CaZn3O4 (C2/m)
functional: DFT (LDA)
min. optical phonon freq. at Γ (imag. as negative): 119.0 cm^-1

C3 N5 Ta8 (Pmm2), ordered Pmm2 structure with 46% unlike-atom pairs
functional: MACE-MPA-0 (machine-learned potential)
min. optical phonon freq. at Γ (imag. as negative): -85.23 cm^-1

intermetallic Cu₂Al₃ (P3̄m1), ε_biax = +1.6% in the (0001) plane
functional: DFT-PBE
min. optical phonon freq. at Γ (imag. as negative): 102.1 cm^-1

PbSiO3 (Pm-3m)
functional: DFT-PBE
min. optical phonon freq. at Γ (imag. as negative): 142.7 cm^-1

VO2 (Fm-3m), at 6 GPa
functional: DFT-PBEsol
min. optical phonon freq. at Γ (imag. as negative): 77.21 cm^-1

Na2 O1 Se1 (P6₃mc)
functional: DFT-PBEsol
min. optical phonon freq. at Γ (imag. as negative): -83.77 cm^-1

Cu3Au-type PaIr₃, ε_biax = -1.2% in the (001) plane
functional: DFT-PBEsol
min. optical phonon freq. at Γ (imag. as negative): 130.3 cm^-1

SrAl2SnO6 (Imm2)
functional: rigid-ion Morse (force field)
min. optical phonon freq. at Γ (imag. as negative): -75.60 cm^-1

WMoS4, sheet, +1.6% uniaxial strain along a shortest lattice vector
functional: DFT-PBEsol
min. optical phonon freq. at Γ (imag. as negative): 144.0 cm^-1

silver indium oxide AgInO (P4/mmm), P = 2.5 GPa
functional: DFT-PBEsol
min. optical phonon freq. at Γ (imag. as negative): -135.6 cm^-1

trigonal tellurium, -2.25% uniaxial deformation along [112̄0], cell otherwise fixed
functional: DFT-PBEsol
min. optical phonon freq. at Γ (imag. as negative): 78.51 cm^-1

Mg5HgO6 (C2/m)
functional: MACE-MPA-0 (machine-learned potential)
min. optical phonon freq. at Γ (imag. as negative): 78.44 cm^-1

intermetallic LiTiAg₂ (Fm3̄m)
functional: DFT-PBEsol
min. optical phonon freq. at Γ (imag. as negative): 95.56 cm^-1

HgSnCO (R3m), +1.8% shear strain between [1-100] and [0001]
functional: DFT-r2SCAN
min. optical phonon freq. at Γ (imag. as negative): 32.71 cm^-1

intermetallic Pt₂Cu₃ (P6₃/mmc)
functional: PET-OMat-S (machine-learned potential)
min. optical phonon freq. at Γ (imag. as negative): 43.18 cm^-1

indium monotelluride (R3m)
functional: PBE+D3(BJ)
min. optical phonon freq. at Γ (imag. as negative): 32.44 cm^-1

NaAgO (I4/mmm), started as I4/mmm
functional: DFT-PBEsol
min. optical phonon freq. at Γ (imag. as negative): 55.95 cm^-1
mean clamped-ion dielectric constant: 4.670
direction-averaged n(0): 2.161

tin titanium tungsten telluride SnTiWTe₆ (Cm)
functional: PET-OMat-S (machine-learned potential)
min. optical phonon freq. at Γ (imag. as negative): 40.29 cm^-1

In2 N1 Sb1 (P4̄m2)
functional: DFT-PBE
min. optical phonon freq. at Γ (imag. as negative): 55.55 cm^-1

ordered Cd₀.₅Zn₀.₅Te (R3m)
functional: MACE-MPA-0 (machine-learned potential)
min. optical phonon freq. at Γ (imag. as negative): 32.08 cm^-1

intermetallic TiTaRu₂ (P4/mmm), P = 2 GPa
functional: DFT-PBEsol
min. optical phonon freq. at Γ (imag. as negative): 132.8 cm^-1

AlB2-type yttrium diboride (P6/mmm), ε_biax = -1% in the (0001) plane
functional: DFT-r2SCAN
min. optical phonon freq. at Γ (imag. as negative): 352.1 cm^-1

ordered SnZr₀.₅Ti₀.₅O₃ (Amm2)
functional: SevenNet-l3i5 (machine-learned potential)
min. optical phonon freq. at Γ (imag. as negative): -116.3 cm^-1

KNbSe3 (R3m)
functional: DFT-PBE
min. optical phonon freq. at Γ (imag. as negative): 41.42 cm^-1

scandium gallium aluminum nitride ScGa₂Al₃N₆ (P3m1)
functional: MACE-MPA-0 (machine-learned potential)
min. optical phonon freq. at Γ (imag. as negative): 52.23 cm^-1

zirconium niobium titanium silicide ZrNbTi₂Si₄ (Pmmm)
functional: PET-OMat-S (machine-learned potential)
min. optical phonon freq. at Γ (imag. as negative): -88.80 cm^-1

BeHfSi (P63/mmc)
functional: PET-MAD-S 1.6 (machine-learned potential)
min. optical phonon freq. at Γ (imag. as negative): 136.0 cm^-1

AlPO4 (I-4), +2.4% uniaxial strain along [110], other dimensions held
functional: DFT-PBEsol
min. optical phonon freq. at Γ (imag. as negative): 102.6 cm^-1

calcium scandium niobium oxide Ca₂ScNbO₆ (P4/mmm)
functional: DFT-PBE
min. optical phonon freq. at Γ (imag. as negative): -187.9 cm^-1

4H-germanium (P6₃/mmc), ε_biax = -3% in the (101̄0) plane
functional: DFT-PBEsol
remark: doubtful: the k-mesh, or the interpolation on it, may be too coarse
min. optical phonon freq. at Γ (imag. as negative): 41.09 cm^-1

ZrO2 (P42/nmc), +2.4% uniaxial strain along [001]
functional: RPBE
min. optical phonon freq. at Γ (imag. as negative): 50.39 cm^-1

CaLaPd4As4 (C2/m)
functional: SevenNet-l3i5 (machine-learned potential)
min. optical phonon freq. at Γ (imag. as negative): 16.65 cm^-1